{"compound": "monoclinic lithium hexatitanate (Li₂Ti₆O₁₃)", "space_group": "C2/m", "system": "tantalum atom occupying a titanium lattice site (site 2 of 3), 1 in 12", "method": "r2SCAN", "net spin moment of the cell [μB]": 1, "largest spin moment on one atom [μB]": 0.209}
{"compound": "monoclinic lanthanum nickel titanium oxide La₂NiTiO₆ (010)", "space_group": "P2₁/c", "system": "5.5 Å film", "method": "HSE06", "theoretical band gap [eV]": 3.89}
{"compound": "tetragonal scandium zirconium sulfide ScZrS (100)", "space_group": "P4/nmm", "system": "5.4 Å film", "method": "SG4", "density of states within about 0.2 eV of the Fermi level [states/eV per atom]": 0.873}
{"compound": "tetragonal Mg-La-Zn compound Mg₂LaZn₄ (100)", "space_group": "I4/mmm", "system": "10.4 Å film", "method": "r²SCAN+SOC", "theoretical band gap [eV]": 0.00}
{"compound": "trigonal Fe-Co-Al compound FeCoAl", "space_group": "P3m1", "system": "neutral iron vacancy (14-fold site), 36-atom cell, from the pure elements", "method": "PBEsol", "formation energy [eV]": 1.03}
{"compound": "monoclinic magnesium tantalum nitride Mg₂TaN₃ (010)", "space_group": "C2/m", "system": "13.9 Å film", "method": "r2SCAN", "mean distance to the nearest neighbour [Å]": 2.073, "distance between the film's outermost nuclei [Å]": 12.54, "shortest distance between two atoms [Å]": 1.976}
{"compound": "Li2O", "space_group": "P42/mnm", "system": "(100) surface, 10.7 Å film", "method": "HISS", "ionization energy [eV]": 4.63}
{"compound": "InCoSb", "space_group": "F-43m", "method": "AM05", "density of states within about 0.4 eV of the Fermi level [states/eV per atom]": 0.736}
{"compound": "triclinic titanium tantalum niobium carbide Ti₄Ta₃NbC₈", "space_group": "P1̄", "system": "neutral titanium-on-tantalum antisite (site 1 of 2), 32-atom cell", "method": "PBEsol", "density of states within about 0.4 eV of the Fermi level [states/eV per atom]": 0.290}
{"compound": "cubic W-Mn-Fe-Al compound WMnFeAl (110)", "space_group": "F4̄3m", "system": "10.3 Å film", "method": "PBEsol", "density of states within about 0.2 eV of the Fermi level [states/eV per atom]": 0.718, "spin polarisation near the Fermi level [%]": -23.37, "largest spin moment on one atom [μB]": 2.395}
{"compound": "Cs2MgCl4", "space_group": "I4/mmm", "method": "PBEsol", "elastic constant C44 [GPa]": 5.01, "Poisson's ratio (Hill average)": 0.303, "longitudinal speed of sound in a polycrystal [km/s]": 3.159, "transverse speed of sound in a polycrystal [km/s]": 1.679, "elastic Debye temperature [K]": 178.8}
{"compound": "ilmenite-type zinc metatitanate", "space_group": "R3̄", "method": "rigid-ion Morse (force field)", "elastic constant C44 [GPa]": 46.66, "Poisson's ratio (Hill average)": 0.309, "longitudinal speed of sound in a polycrystal [km/s]": 7.135, "transverse speed of sound in a polycrystal [km/s]": 3.751, "elastic Debye temperature [K]": 572.9}
{"compound": "rhombohedral hafnium niobium nitride Hf₃NbN₄ (112̄0)", "space_group": "R3̄m", "system": "7.9 Å film", "method": "HISS", "work function [eV]": 3.55}
{"compound": "UNI", "space_group": "P4/nmm", "system": "sheet, 2 layers", "method": "LDA+U", "largest spin moment on one atom [μB]": 1.633}
{"compound": "orthorhombic yttrium indium iridium oxide YInIr₂O₇", "space_group": "Imma", "method": "SevenNet-l3i5 (machine-learned potential)", "volume [Å³/atom]": 12.0}
{"compound": "cubic lithium tantalum ruthenium silicide LiTaRuSi", "space_group": "F4̄3m", "system": "neutral silicon vacancy, 32-atom cell, from the pure elements", "method": "MACE-MPA-0 (machine-learned potential)", "formation energy [eV]": 3.58}
{"compound": "AgCd2AlS4", "space_group": "I-42m", "system": "(100) surface, 5.7 Å film", "method": "HSE03", "theoretical smallest direct gap [eV]": 2.413}
{"compound": "tetragonal gold tin antimonide Au₃SnSb₂", "space_group": "I4/mmm", "system": "neutral gold vacancy (next to 5 Sb and 1 Sn), 30-atom cell, from the pure elements", "method": "r2SCAN", "formation energy [eV]": 0.24}
{"compound": "Zr2BrCl5", "space_group": "Amm2", "system": "S substituting for Br, 1 in 4", "method": "r²SCAN+D3(BJ)", "remark": "doubtful", "substitution energy [eV]": -0.01}
{"compound": "monoclinic ZrTeS₄", "space_group": "P2/m", "system": "2D sheet, 2 layers", "method": "MACE-MPA-0+D3(BJ) (machine-learned potential)", "cleavage energy [J/m2]": 0.27}
{"compound": "cubic Mg-Ir-Rh-Al compound MgIrRhAl (110)", "space_group": "F4̄3m", "system": "6.4 Å film", "method": "vdW-DF2", "surface energy [J/m2]": 1.56}
{"compound": "monoclinic ScYAsTe", "space_group": "Cm", "method": "r2SCAN", "mean distance from Sc to its 6 nearest neighbours [Å]": 2.898, "mean distance from Y to its 6 nearest neighbours [Å]": 2.969}
{"compound": "KRhSe2", "space_group": "P-3m1", "system": "(10-10) surface, 9.9 Å film", "method": "HISS+SOC", "electron affinity [eV]": 3.34}
{"compound": "HfZr2TiS8", "system": "neutral S vacancy (site 1 of 8) in a sheet, 36-atom cell, from the pure elements", "method": "r2SCAN", "formation energy [eV]": 3.06}